DFT results

Formula & Space group & Method & Remark & Result & expt. \\
\hline
ZnMnFe4O8 & Cm & r²SCAN+U & - & formation enthalpy -1.7 eV atom⁻¹ & - \\
C1 Si2 Th1 V2 & P4/mmm, #123 & r²SCAN & the magnetic order is undecided & magnetization M 0.0 μB/atom & - \\
Bi2FeCrO6 & R3 & HSE06 & - & calculated E$_{g}$ 2.6 eV & Bi2FeCrO6 (phase not stated): band gap = 1.5 eV (solar cell absorber, gap depends on Fe/Cr ordering) \\
Cr1 La2 O5 & Pnma, #62 & r²SCAN+U & - & volume per atom 15 Å³ per atom & - \\
Cl6 K2 Li1 Rh1 & C2/m, #12 & r²SCAN+rVV10 & - & magnetization M 0.0 μB/atom & - \\
Ni1 P2 Rb2 & Immm, #71 & r²SCAN & the magnetic order is undecided & magnetization M 0.2 μB/atom & - \\
Pb3 Se4 Tl2 & P$\bar{3}$m1, #164 & r²SCAN & - & calculated density 8.10 g/cm^3; decomposition energy ΔE$_{d}$ (compound minus competing phases) -2 meV/atom; cohesive energy 3.13 eV atom⁻¹ & - \\
Mn1 O4 Ta1 & P2$_{1}$/c, #14 & r²SCAN+U & - & formation enthalpy -2.7 eV atom⁻¹ & - \\
CsAsBr6 & R-3 & r²SCAN & - & calculated smallest valence-to-conduction band separation at the same k-point 0.66 eV & - \\
Ag1 Br2 & P$\bar{1}$, #2 & r²SCAN & - & electronic part of the relative permittivity at the r²SCAN level 5.95 & - \\
Bi1 O4 Os1 & C2/c, #15 & r²SCAN & - & volume per atom 13 Å³ per atom & - \\
Ba2NiRhO6 & R-3m & HSE06 & - & HSE06 band gap 0.87 eV & - \\
rutile-type RhO$_{2}$ & - & r²SCAN & - & O$_{2}$ release energy 2.53 eV per molecule; first-stage gravimetric O$_{2}$ release capacity 5.9 % & - \\
As4 Eu1 Fe4 K1 & P4/mmm, #123 & r²SCAN & - & formation enthalpy -0.5 eV atom⁻¹ & - \\
CsTaCl6 & F-43m & r²SCAN & - & calculated density 3.14 g/cm^3; decomposition energy ΔE$_{d}$ (compound minus competing phases) 12 meV/atom; cohesive energy 3.90 eV atom⁻¹ & - \\
Bi3 Li1 Mg3 Sr1 & R3m, #160 & HSEsol & - & calculated smallest valence-to-conduction band separation at the same k-point 1.09 eV; calculated density 5.68 g/cm^3 & - \\